Relaxed structures from a DFT study of interstitial Na at the C core of the Frank partial of vacancy type in SiC (P63mc)

They can include metastable forms and reference structures, such as a clean host or a free molecule. Learned potentials proposed many of the starting structures, and made any amorphous part.

The defect in the dipole's cell (C360NaSi360, net moment 1 μB), relaxed in r2SCAN:
721
Lattice="15.9459 -19.0004 0.0069 16.0182 19.0004 0.1043 0 0 12.3107" pbc="T T T"
Si 21.26 -10.853 0.047
Si 16.001 -5.93 0.041
Si 12.587 -3.354 0.041
Si 5.329 3.053 0.04
C 5.335 4.974 0.037
Si 7.1 5.779 0.048
C 7.123 7.678 0.047
C 19.495 -6.534 0.053
Si 21.249 -5.856 0.059
C 16.059 -4.062 0.058
C 21.268 -3.992 0.072
Si 17.818 -3.435 0.072
C 17.899 -1.563 0.101
C 12.764 -1.531 0.067
Si 11.067 -0.885 0.061
Si 16.161 -0.938 0.088
Si 21.37 -0.911 0.121
C 11.139 0.912 0.07
C 16.137 0.927 0.11
Si 9.351 1.066 0.064
Si 14.4 1.543 0.088
C 8.984 2.882 0.054
C 14.291 3.404 0.08
C 19.487 3.422 0.116
Si 10.738 3.745 0.064
Si 21.242 3.989 0.122
Si 16.029 4.054 0.093
C 10.687 5.602 0.061
C 21.271 5.849 0.094
C 16.008 5.929 0.085
Si 12.457 6.371 0.071
Si 17.769 6.573 0.091
C 12.471 8.25 0.067
C 17.771 8.467 0.082
Si 19.539 1.552 0.172
C 21.275 0.918 0.266
C 7.447 -0.51 0.902
C 25.259 0.463 1.347
C 16.75 -16.736 1.531
C 13.225 -14.039 1.522
Si 15.021 -13.481 1.541
C 9.731 -11.111 1.523
Si 13.287 -10.828 1.542
C 13.28 -8.941 1.549
C 7.952 -8.409 1.509
Si 11.531 -8.167 1.533
C 11.553 -6.292 1.535
C 6.196 -5.667 1.515
Si 8.012 -5.226 1.521
C 8.051 -3.324 1.537
C 2.651 -2.877 1.511
Si 4.499 -2.258 1.516
Si 24.237 -1.103 1.529
C 4.384 -0.297 1.523
C 8.832 -0.094 1.476
Si 0.738 0.338 1.505
Si 27.178 0.53 1.496
C 6.262 2.47 1.55
Si 2.622 2.916 1.544
C 18.595 -14.164 1.564
Si 20.374 -13.447 1.581
C 15.042 -11.566 1.554
C 20.39 -11.538 1.586
Si 18.599 -10.967 1.574
C 18.603 -9.075 1.578
C 23.932 -8.739 1.592
Si 16.837 -8.447 1.569
Si 22.127 -8.291 1.59
C 16.861 -6.562 1.58
C 22.13 -6.427 1.597
Si 18.625 -5.929 1.593
Si 13.366 -5.847 1.56
Si 23.878 -5.706 1.59
C 18.666 -4.059 1.609
C 13.439 -4.001 1.576
C 23.856 -3.886 1.586
Si 15.215 -3.424 1.597
Si 20.413 -3.399 1.617
Si 9.868 -3.039 1.552
Si 25.508 -2.975 1.587
C 29.113 -2.935 1.579
C 15.319 -1.561 1.623
C 10.044 -1.206 1.574
Si 13.596 -0.929 1.612
Si 18.749 -0.935 1.647
C 30.863 -0.302 1.586
C 13.595 0.915 1.633
Si 11.857 1.492 1.623
C 27.355 2.518 1.58
Si 29.174 3.028 1.606
Si 8.016 3.332 1.583
C 11.677 3.309 1.609
C 16.891 3.437 1.637
Si 23.87 3.797 1.571
Si 13.408 3.982 1.618
Si 18.637 4.056 1.65
C 8.017 5.236 1.587
C 23.928 5.641 1.589
C 13.369 5.835 1.612
C 18.637 5.932 1.633
Si 25.748 5.995 1.609
Si 9.771 6.097 1.598
Si 15.124 6.534 1.621
Si 20.412 6.508 1.63
C 9.798 7.981 1.596
Si 7.984 8.385 1.588
C 15.126 8.421 1.614
C 20.418 8.39 1.62
Si 23.994 8.709 1.612
Si 13.332 8.938 1.606
Si 18.66 9.083 1.619
C 13.326 10.839 1.598
C 18.654 10.986 1.613
Si 11.519 11.297 1.591
Si 22.22 11.419 1.618
Si 16.871 11.64 1.606
C 11.506 13.213 1.584
C 16.86 13.565 1.6
Si 13.227 14.087 1.584
Si 18.663 14.194 1.609
Si 14.971 16.757 1.587
C 20.507 -1.54 1.653
Si 6.129 0.511 1.709
C 18.699 0.929 1.698
Si 16.961 1.561 1.658
C 22.085 3.359 1.667
Si 22.165 1.516 1.846
Si 24.474 1.274 2.829
C 14.024 -16.689 3.042
Si 8.871 -7.901 3.045
C 8.882 -6.031 3.033
C 1.658 -0.31 3.048
Si 15.851 -16.086 3.067
C 15.901 -14.162 3.082
Si 17.696 -13.532 3.101
Si 12.376 -13.303 3.061
C 17.714 -11.617 3.11
C 12.386 -11.395 3.077
Si 15.941 -10.962 3.097
Si 21.262 -10.86 3.128
Si 10.642 -10.59 3.064
C 15.946 -9.071 3.104
C 21.261 -8.977 3.128
C 10.62 -8.709 3.068
Si 14.191 -8.373 3.092
Si 19.481 -8.42 3.121
Si 24.807 -8.037 3.131
C 14.221 -6.499 3.101
C 19.495 -6.536 3.131
C 24.811 -6.166 3.129
Si 16.001 -5.93 3.119
Si 21.249 -5.857 3.137
Si 10.699 -5.616 3.07
Si 26.532 -5.268 3.129
Si 5.349 -4.944 3.052
C 16.059 -4.062 3.136
C 10.772 -3.758 3.081
Si 12.596 -3.364 3.113
Si 23.004 -3.312 3.123
C 26.502 -3.339 3.125
C 5.398 -2.978 3.066
Si 28.162 -2.335 3.112
C 12.743 -1.536 3.138
C 23.167 -1.416 3.097
Si 11.036 -0.912 3.124
C 28.051 -0.272 3.062
Si 3.463 0.334 3.058
Si 29.941 0.358 3.116
Si 9.197 0.943 3.072
C 11.027 0.883 3.135
C 3.544 2.279 3.085
C 8.957 2.825 3.116
Si 5.342 3.035 3.096
C 24.689 3.09 3.092
Si 26.535 3.32 3.124
Si 10.716 3.722 3.138
C 5.346 4.952 3.116
C 26.596 5.239 3.147
C 10.678 5.588 3.138
Si 7.108 5.767 3.126
Si 23.07 6.322 3.138
Si 12.451 6.364 3.148
C 7.125 7.669 3.127
C 12.469 8.246 3.144
C 23.076 8.192 3.149
Si 10.662 8.679 3.136
C 10.67 10.561 3.13
C 15.983 10.983 3.145
Si 14.183 11.551 3.136
C 14.158 13.493 3.127
Si 15.94 14.19 3.134
C 15.905 16.12 3.13
Si 17.726 16.76 3.142
C 21.268 -3.993 3.151
Si 17.817 -3.435 3.151
Si 7.286 -2.586 3.18
C 17.897 -1.563 3.18
Si 16.158 -0.938 3.168
Si 21.37 -0.911 3.2
C 16.133 0.927 3.194
Si 14.394 1.541 3.175
C 14.289 3.402 3.162
C 19.487 3.422 3.194
Si 21.243 3.989 3.2
Si 16.027 4.053 3.173
C 21.271 5.848 3.172
C 16.007 5.928 3.163
Si 17.768 6.572 3.168
C 17.771 8.466 3.159
Si 21.324 8.951 3.156
Si 15.995 9.078 3.153
C 21.313 10.84 3.153
Si 19.553 11.593 3.152
C 19.553 13.519 3.15
C 21.275 0.918 3.344
Si 19.54 1.552 3.251
Si 6.164 0.435 4.032
C 25.259 0.463 4.424
C 7.476 -0.949 4.45
C 16.76 -16.739 4.609
C 18.6 -14.173 4.642
C 13.225 -14.04 4.6
Si 15.021 -13.482 4.618
C 15.042 -11.568 4.632
C 9.732 -11.115 4.601
Si 13.288 -10.831 4.62
C 13.282 -8.944 4.627
Si 16.838 -8.45 4.647
C 7.956 -8.419 4.59
Si 11.532 -8.176 4.612
C 11.556 -6.3 4.616
Si 13.368 -5.851 4.639
C 6.19 -5.709 4.591
Si 8.038 -5.392 4.578
C 8.119 -3.578 4.553
Si 9.904 -3.113 4.623
C 2.634 -2.892 4.582
Si 4.461 -2.304 4.571
Si 24.238 -1.103 4.606
C 4.424 -0.322 4.578
C 8.813 -0.243 4.617
Si 0.755 0.336 4.587
Si 27.179 0.53 4.573
C 6.297 2.358 4.619
Si 2.633 2.909 4.623
Si 23.87 3.797 4.649
Si 20.385 -13.473 4.664
C 20.395 -11.556 4.666
Si 18.603 -10.975 4.652
C 18.606 -9.081 4.656
C 23.933 -8.743 4.669
Si 22.129 -8.293 4.668
C 16.862 -6.564 4.658
C 22.131 -6.428 4.674
Si 18.625 -5.93 4.671
Si 23.878 -5.706 4.668
C 18.666 -4.059 4.687
C 13.439 -4.004 4.656
C 23.856 -3.887 4.664
Si 15.213 -3.425 4.675
Si 20.413 -3.399 4.695
Si 25.508 -2.975 4.664
C 29.115 -2.934 4.658
C 15.305 -1.56 4.7
C 20.506 -1.54 4.731
C 10.047 -1.269 4.667
Si 13.576 -0.934 4.687
Si 18.748 -0.935 4.725
C 30.874 -0.302 4.667
C 13.55 0.911 4.702
Si 11.794 1.472 4.686
Si 16.961 1.561 4.736
C 27.356 2.518 4.658
Si 29.174 3.027 4.684
Si 8.021 3.292 4.652
C 11.657 3.294 4.683
C 16.892 3.437 4.715
C 22.085 3.36 4.744
Si 13.394 3.974 4.694
Si 18.637 4.056 4.728
C 8.021 5.209 4.662
C 23.927 5.64 4.667
C 13.362 5.828 4.69
C 18.637 5.932 4.711
Si 25.749 5.993 4.687
Si 9.77 6.087 4.674
Si 15.119 6.53 4.698
Si 20.412 6.507 4.709
C 9.798 7.974 4.673
Si 7.985 8.38 4.666
C 15.124 8.419 4.692
C 20.419 8.388 4.699
Si 23.994 8.701 4.692
Si 13.331 8.935 4.683
Si 18.659 9.078 4.697
C 13.326 10.837 4.675
C 18.652 10.979 4.691
Si 11.519 11.296 4.668
Si 22.207 11.388 4.696
Si 16.868 11.635 4.684
C 11.506 13.212 4.662
C 16.854 13.559 4.677
Si 13.227 14.087 4.662
Si 18.654 14.177 4.685
Si 14.973 16.757 4.665
C 18.7 0.929 4.777
Si 22.167 1.516 4.923
Si 24.475 1.274 5.906
Si 7.305 -2.766 5.976
C 14.026 -16.689 6.118
Si 15.853 -16.086 6.143
Si 12.376 -13.304 6.139
Si 10.643 -10.592 6.144
Si 8.872 -7.915 6.138
C 8.885 -6.048 6.134
Si 5.337 -4.972 6.129
C 5.385 -2.998 6.122
C 1.697 -0.311 6.13
C 28.052 -0.271 6.139
C 15.901 -14.163 6.158
Si 17.696 -13.535 6.176
C 17.714 -11.62 6.185
C 12.387 -11.396 6.155
Si 15.941 -10.963 6.174
Si 21.266 -10.863 6.201
C 15.947 -9.072 6.182
C 21.263 -8.98 6.203
C 10.623 -8.713 6.15
Si 14.191 -8.374 6.171
Si 19.483 -8.422 6.198
Si 24.808 -8.038 6.208
C 14.22 -6.5 6.181
C 19.496 -6.537 6.208
C 24.812 -6.167 6.206
Si 16.001 -5.931 6.197
Si 21.25 -5.857 6.214
Si 10.703 -5.629 6.158
Si 26.532 -5.268 6.207
C 16.057 -4.062 6.214
C 21.268 -3.993 6.228
C 10.774 -3.771 6.172
Si 12.598 -3.369 6.197
Si 17.816 -3.435 6.228
Si 23.004 -3.312 6.201
C 26.502 -3.339 6.202
Si 28.162 -2.334 6.19
C 12.737 -1.541 6.225
C 23.167 -1.417 6.174
Si 11.029 -0.925 6.217
Si 16.152 -0.938 6.243
Na 6.143 -0.551 6.249
Si 3.516 0.351 6.157
Si 29.942 0.358 6.193
Si 9.166 0.92 6.215
C 10.996 0.869 6.225
Si 14.378 1.538 6.241
C 3.559 2.269 6.166
C 8.939 2.808 6.208
Si 5.374 2.938 6.186
C 24.689 3.091 6.17
Si 26.535 3.32 6.202
C 14.283 3.399 6.234
Si 10.708 3.716 6.218
Si 16.024 4.052 6.248
C 5.365 4.898 6.19
C 26.596 5.239 6.226
C 10.674 5.583 6.216
Si 7.112 5.748 6.201
C 16.004 5.926 6.24
Si 23.07 6.321 6.218
Si 12.449 6.362 6.226
Si 17.767 6.571 6.246
C 7.127 7.657 6.202
C 12.468 8.244 6.222
C 23.076 8.19 6.232
C 17.771 8.465 6.238
Si 10.662 8.677 6.213
Si 21.324 8.946 6.239
Si 15.994 9.076 6.231
C 10.67 10.56 6.207
C 21.311 10.834 6.239
C 15.983 10.982 6.223
Si 14.183 11.55 6.214
Si 19.549 11.584 6.232
C 14.158 13.494 6.205
C 19.545 13.509 6.227
Si 15.94 14.19 6.213
C 15.91 16.122 6.209
Si 17.733 16.759 6.224
C 17.892 -1.563 6.256
Si 21.371 -0.91 6.277
C 16.122 0.927 6.264
Si 19.542 1.553 6.327
C 19.488 3.422 6.271
Si 21.243 3.989 6.278
C 21.271 5.849 6.25
C 21.278 0.918 6.421
C 25.259 0.463 7.501
Si 8.022 -5.315 7.65
C 8.078 -3.446 7.595
C 16.76 -16.739 7.683
C 18.601 -14.172 7.715
C 13.225 -14.039 7.678
Si 15.021 -13.482 7.695
Si 20.385 -13.471 7.724
C 15.042 -11.567 7.709
C 20.395 -11.555 7.732
C 9.732 -11.113 7.681
Si 18.603 -10.974 7.726
Si 13.288 -10.83 7.698
C 18.606 -9.08 7.733
C 13.281 -8.943 7.706
C 23.933 -8.742 7.745
C 7.953 -8.417 7.677
Si 16.838 -8.45 7.725
Si 22.129 -8.293 7.744
Si 11.532 -8.172 7.695
C 16.862 -6.564 7.735
C 11.554 -6.297 7.703
Si 18.625 -5.93 7.747
Si 13.367 -5.85 7.721
C 6.191 -5.691 7.67
Si 23.878 -5.706 7.745
C 13.437 -4.002 7.74
C 23.856 -3.886 7.741
Si 9.89 -3.088 7.705
Si 25.508 -2.975 7.742
C 2.64 -2.889 7.66
C 29.115 -2.934 7.735
Si 4.469 -2.306 7.702
Si 24.238 -1.103 7.684
C 30.874 -0.302 7.739
Si 0.754 0.336 7.661
Si 27.179 0.53 7.65
C 27.356 2.518 7.735
Si 2.634 2.909 7.703
Si 23.87 3.797 7.728
C 8.021 5.213 7.747
C 23.928 5.641 7.747
Si 7.985 8.38 7.74
Si 11.519 11.296 7.745
C 11.506 13.212 7.739
Si 13.227 14.087 7.74
Si 14.973 16.757 7.743
C 22.131 -6.428 7.751
C 18.666 -4.059 7.764
Si 15.213 -3.425 7.755
Si 20.413 -3.399 7.772
C 15.306 -1.559 7.778
C 20.507 -1.54 7.807
C 10.041 -1.251 7.771
Si 13.578 -0.933 7.767
Si 18.748 -0.935 7.8
C 4.423 -0.308 7.757
C 8.813 -0.225 7.819
C 13.553 0.912 7.774
C 18.7 0.929 7.849
Si 11.799 1.475 7.763
Si 16.962 1.561 7.806
C 6.294 2.386 7.774
Si 29.175 3.028 7.76
Si 8.023 3.302 7.757
C 11.658 3.295 7.757
C 16.892 3.437 7.788
C 22.086 3.36 7.822
Si 13.396 3.975 7.769
Si 18.637 4.056 7.804
C 13.362 5.829 7.767
C 18.637 5.932 7.788
Si 25.749 5.994 7.767
Si 9.77 6.089 7.754
Si 15.12 6.531 7.776
Si 20.412 6.507 7.788
C 9.799 7.975 7.751
C 15.124 8.419 7.77
C 20.419 8.389 7.781
Si 23.994 8.703 7.776
Si 13.331 8.936 7.761
Si 18.659 9.079 7.778
C 13.326 10.838 7.753
C 18.652 10.981 7.773
Si 22.213 11.398 7.777
Si 16.868 11.636 7.763
C 16.856 13.561 7.756
Si 18.656 14.179 7.766
Si 22.167 1.516 8.002
C 7.482 -0.772 8.201
Si 6.119 0.524 8.398
Si 24.475 1.274 8.984
Si 7.269 -2.545 9.062
C 14.025 -16.689 9.195
Si 15.851 -16.085 9.22
C 15.901 -14.162 9.234
Si 12.375 -13.301 9.217
C 12.385 -11.392 9.233
Si 10.639 -10.583 9.222
C 10.614 -8.699 9.229
Si 14.19 -8.373 9.249
Si 8.863 -7.876 9.216
C 8.865 -5.988 9.212
Si 10.692 -5.603 9.24
Si 5.348 -4.936 9.212
C 5.395 -2.969 9.208
C 1.655 -0.309 9.211
C 28.052 -0.271 9.215
C 24.689 3.091 9.248
Si 17.696 -13.531 9.252
C 17.715 -11.617 9.261
Si 15.941 -10.961 9.251
Si 21.262 -10.859 9.275
C 15.946 -9.07 9.259
C 21.261 -8.977 9.279
Si 19.481 -8.419 9.275
Si 24.807 -8.037 9.285
C 14.22 -6.499 9.26
C 19.495 -6.535 9.285
C 24.811 -6.166 9.284
Si 16.001 -5.93 9.275
Si 21.249 -5.857 9.291
Si 26.532 -5.268 9.284
C 16.058 -4.062 9.292
C 21.268 -3.993 9.305
C 10.758 -3.745 9.256
Si 12.589 -3.36 9.277
Si 17.817 -3.435 9.305
Si 23.004 -3.312 9.278
C 26.502 -3.339 9.28
Si 28.162 -2.334 9.267
C 17.897 -1.563 9.332
C 12.743 -1.533 9.308
C 23.167 -1.416 9.252
Si 11.038 -0.906 9.311
Si 16.159 -0.938 9.318
Si 3.457 0.337 9.264
Si 29.942 0.358 9.269
C 11.042 0.889 9.318
C 16.134 0.927 9.335
Si 14.396 1.542 9.309
C 3.544 2.283 9.251
C 8.957 2.835 9.301
Si 5.338 3.051 9.291
Si 26.535 3.321 9.28
C 14.289 3.402 9.308
C 19.487 3.422 9.348
Si 10.721 3.726 9.299
Si 16.028 4.054 9.323
C 5.344 4.961 9.269
C 26.596 5.24 9.304
C 10.678 5.59 9.295
Si 7.108 5.771 9.279
C 21.271 5.849 9.329
C 16.007 5.928 9.317
Si 23.07 6.323 9.297
Si 12.453 6.366 9.304
Si 17.768 6.573 9.324
C 7.125 7.671 9.278
C 12.469 8.246 9.3
C 23.076 8.194 9.313
C 17.771 8.467 9.317
Si 10.663 8.679 9.29
Si 21.325 8.955 9.319
Si 15.995 9.079 9.309
C 10.67 10.561 9.284
C 21.315 10.846 9.319
C 15.983 10.984 9.302
Si 14.183 11.551 9.292
Si 19.554 11.596 9.311
C 14.158 13.494 9.283
C 19.554 13.523 9.305
Si 15.941 14.191 9.293
C 15.907 16.121 9.287
Si 17.728 16.761 9.308
Si 21.37 -0.91 9.354
Si 9.222 0.971 9.372
Si 19.54 1.552 9.403
Si 21.243 3.99 9.356
C 21.276 0.918 9.498
C 25.259 0.463 10.579
C 6.193 -5.662 10.75
Si 8.005 -5.212 10.736
C 8.041 -3.315 10.708
C 2.649 -2.878 10.737
Si 0.738 0.338 10.746
Si 6.108 0.525 10.701
Si 27.179 0.53 10.728
C 16.751 -16.736 10.763
C 18.595 -14.162 10.794
C 13.225 -14.038 10.755
Si 15.021 -13.481 10.773
Si 20.373 -13.443 10.813
C 15.042 -11.565 10.786
C 20.39 -11.536 10.813
C 9.73 -11.109 10.758
Si 18.599 -10.966 10.804
Si 13.286 -10.827 10.775
C 18.603 -9.075 10.81
C 13.278 -8.939 10.783
C 23.932 -8.738 10.823
C 7.954 -8.398 10.752
Si 16.837 -8.447 10.802
Si 22.127 -8.291 10.822
Si 11.528 -8.164 10.771
C 16.862 -6.562 10.813
C 22.13 -6.427 10.829
C 11.548 -6.288 10.778
Si 18.625 -5.929 10.825
Si 13.363 -5.846 10.797
Si 23.878 -5.706 10.823
C 18.667 -4.059 10.841
C 13.435 -3.999 10.815
C 23.856 -3.886 10.819
Si 15.213 -3.424 10.831
Si 20.413 -3.399 10.85
Si 9.858 -3.032 10.789
Si 25.508 -2.975 10.819
C 29.114 -2.934 10.813
Si 4.491 -2.26 10.765
Si 24.237 -1.103 10.761
Si 13.597 -0.928 10.843
C 4.369 -0.304 10.808
C 30.864 -0.302 10.82
C 13.599 0.916 10.846
Si 11.865 1.495 10.836
C 6.262 2.482 10.846
C 27.356 2.518 10.812
Si 2.621 2.918 10.785
Si 29.174 3.028 10.838
Si 8.016 3.338 10.834
C 11.678 3.311 10.834
Si 23.87 3.797 10.805
Si 13.409 3.984 10.846
C 8.016 5.238 10.823
C 23.928 5.641 10.824
C 13.37 5.836 10.845
Si 25.748 5.997 10.844
Si 9.772 6.098 10.832
C 9.798 7.982 10.829
Si 7.984 8.386 10.819
C 15.126 8.422 10.848
Si 13.332 8.938 10.839
C 13.326 10.839 10.831
C 18.654 10.987 10.85
Si 11.519 11.297 10.823
Si 16.871 11.64 10.841
C 11.506 13.213 10.817
C 16.86 13.565 10.834
Si 13.227 14.087 10.818
Si 18.663 14.193 10.844
Si 14.972 16.757 10.822
C 15.32 -1.561 10.853
C 20.507 -1.54 10.885
C 10.04 -1.198 10.857
Si 18.749 -0.935 10.878
C 8.836 -0.08 10.947
C 18.699 0.929 10.928
Si 16.961 1.561 10.885
C 16.891 3.438 10.867
C 22.085 3.359 10.9
Si 18.637 4.056 10.882
C 18.637 5.932 10.866
Si 15.124 6.535 10.853
Si 20.412 6.509 10.865
C 20.418 8.392 10.857
Si 23.995 8.715 10.852
Si 18.66 9.084 10.855
Si 22.219 11.424 10.855
Si 22.165 1.516 11.079
C 7.447 -0.509 11.51
Si 24.474 1.274 12.062
C 14.022 -16.689 12.274
Si 15.848 -16.084 12.299
C 15.9 -14.16 12.313
Si 17.694 -13.528 12.332
Si 12.375 -13.3 12.294
C 17.714 -11.614 12.341
C 12.384 -11.39 12.31
Si 15.94 -10.96 12.329
Si 10.637 -10.579 12.299
C 15.945 -9.069 12.337
C 10.61 -8.692 12.304
Si 14.19 -8.372 12.325
Si 8.859 -7.856 12.29
C 14.221 -6.498 12.334
C 8.857 -5.957 12.285
Si 10.689 -5.589 12.311
Si 5.359 -4.901 12.288
C 10.753 -3.732 12.325
C 5.391 -2.937 12.293
Si 7.232 -2.343 12.288
Si 28.161 -2.335 12.345
C 23.167 -1.416 12.33
C 1.658 -0.303 12.287
C 28.048 -0.272 12.294
Si 3.475 0.347 12.319
Si 29.936 0.358 12.348
C 3.537 2.291 12.323
C 24.69 3.09 12.325
C 21.259 -8.973 12.359
Si 19.48 -8.417 12.354
Si 24.807 -8.036 12.364
C 24.811 -6.166 12.362
Si 26.531 -5.268 12.362
Si 23.004 -3.312 12.356
C 26.501 -3.339 12.358
Si 26.535 3.321 12.357
C 26.596 5.24 12.38
Si 23.07 6.324 12.372
C 23.075 8.194 12.384
Si 10.663 8.681 12.369
Si 21.325 8.959 12.393
Si 15.995 9.08 12.386
C 10.67 10.563 12.362
C 21.317 10.852 12.391
C 15.984 10.985 12.379
Si 14.183 11.552 12.369
Si 19.558 11.605 12.387
C 14.159 13.495 12.36
C 19.562 13.534 12.384
Si 15.942 14.193 12.369
C 15.91 16.123 12.365
Si 17.735 16.768 12.382
